First-principles data

Al$_{4}$PtSi (P4/mmm, No. 123)
functional: GGA-PBEsol
lowest optical-branch frequency at the BZ center (negative for an imaginary mode): 141.6 1/cm
phonon-limited basal-plane resistivity at 300 K: 18.19 μΩ-cm
c-axis resistivity due to electron-phonon scattering at 300 K: 20.45 μΩ-cm
dimensionless electron–phonon coupling λ$_{el}$-ph: 0.388
electron MFP at 300 K: 11.18 nm

CaRu3SnGe (P-6m2)
functional: PET-OMat-S (machine-learned potential)
average volume per atom: 18.7 Å³ per atom

AlGaInBSb$_{4}$ (P222, No. 16)
functional: PET-MAD-S 1.6 (machine-learned potential)
polycrystalline longitudinal sound velocity: 4.287 km s⁻¹
S-wave velocity of the polycrystalline material: 2.425 km s⁻¹
Debye temperature from elastic constants: 266.7 K

Pt$_{2}$Ta (I4/mmm, No. 139)
functional: r2SCAN+SOC
formation energy: -0.79 eV/atom

SnMo$_{2}$C (P-6m2, No. 187), with the lattice vectors of Mo$_{2}$GaC
functional: r²SCAN
phonon-limited basal-plane resistivity at 300 K: 26.76 μΩ-cm
c-axis resistivity due to electron-phonon scattering at 300 K: 43.23 μΩ-cm
dimensionless electron–phonon coupling λ$_{el}$-ph: 1.067
electron MFP at 300 K: 2.587 nm

Zr3Ru2NiGa3 (P-62m)
functional: r²SCAN
cell parameter a: 7.124 Å
lattice parameter c: 3.363 Å
density: 8.355 g/cm³
avg. NN distance r$_{NN}$: 2.616 Å

ZnSrOS (P6$_{3}$mc, No. 186)
functional: MS0
average volume per atom: 19.4 Å³ per atom

Al$_{4}$NiGe (P4/mmm, No. 123)
functional: DFT-LDA
remark: without LO-TO splitting
highest-frequency Γ mode without LO–TO splitting: 364 1/cm

Sr2BN2Cl (R-3m)
functional: r²SCAN
density: 3.327 g/cm³
avg. NN distance r$_{NN}$: 2.035 Å
cell parameter a: 4.092 Å
lattice parameter c: 25.76 Å
average Cl-site bond length (6 nearest neighbors): 3.167 Å
expt.: Sr2BN2Cl (orthorhombic): density = 3.48 g/cm³ (X-ray density)

BaClBr (Pnma)
functional: r²SCAN
average volume per atom: 33.7 Å³ per atom

TaHf$_{3}$P$_{4}$ (P3m1, No. 156)
functional: GGA-PBEsol
bulk modulus: 165 GPa

Rb$_{2}$KCsTe$_{2}$ (P-3m1, No. 164)
functional: GGA-PBEsol
bulk modulus: 14 GPa

Al$_{4}$NbZr (F-43m, No. 216), -0.5% (001) biaxial strain
functional: r2SCAN+rVV10
average volume per atom: 16.4 Å³ per atom

Cd$_{4}$RbP$_{2}$As (R-3m, No. 166)
functional: BEEF-vdW
G$_{Hill}$: 19.66 GPa
polycrystalline Young's modulus (Hill): 49.80 GPa
c$_{11}$: 74.29 GPa
c$_{12}$: 28.87 GPa
c$_{13}$: 18.24 GPa
c$_{33}$: 49.83 GPa

HfTaNi4Si4 (Cmmm), at 20 GPa
functional: PET-OMAD-S (machine-learned potential)
average volume per atom: 11.8 Å³ per atom

ZnMg$_{4}$Se$_{5}$ (R3m, No. 160), at p = 1.5 GPa
functional: HSE
average volume per atom: 25.0 Å³ per atom

Cd$_{5}$MgS$_{2}$Te$_{4}$ (P3m1, No. 156), at p = 1.5 GPa
functional: GW (G0W0@r2SCAN)
theoretical band-gap energy: 1.22 eV

InBaO$_{3}$ (Pm-3m, No. 221)
functional: TPSS
average volume per atom: 15.3 Å³ per atom

AuKSe$_{2}$ (P4/mbm, No. 127)
functional: PBEsol+D3(BJ)
remark: doubtful: it includes the strain energy of another functional's geometry
formation energy: -0.52 eV/atom

Ba2Sn3O8 (C2/m), -1.5% biaxial strain in the (001) plane
functional: HISS
remark: without LO-TO splitting
highest-frequency Γ mode without LO–TO splitting: 666 1/cm

Cu$_{3}$PtTa$_{2}$ (R-3m, No. 166)
functional: GGA-PBEsol
lowest optical-branch frequency at the BZ center (negative for an imaginary mode): 73.11 1/cm

TaHfSi$_{2}$CGe$_{3}$ (Cm, No. 8)
functional: r²SCAN
remark: without LO-TO splitting
highest-frequency Γ mode without LO–TO splitting: 807 1/cm

Ba$_{2}$Sb (I4/mmm, No. 139), ε_[110] = -0.5%, uniaxial
functional: optB88-vdW
theoretical band-gap energy: 0.00 eV

Sn$_{2}$PtSrSi (I4mm, No. 107), with the lattice vectors of BaPtSn$_{2}$Si
functional: HISS
theoretical band-gap energy: 0.00 eV